Calculated properties

Crystal & Space group & Method & Remark & Result \\
\hline
CaMgPO4F & C2/c, No. 15 & SevenNet-0+D3(BJ) (machine-learned potential) & - & formation energy from the elements -3.08 eV per atom \\
ordered CdSe0.25Te0.75 & I-42m, No. 121 & Stillinger-Weber (force field) & without LO-TO splitting & highest-frequency Γ mode without LO–TO splitting 230 cm⁻¹ \\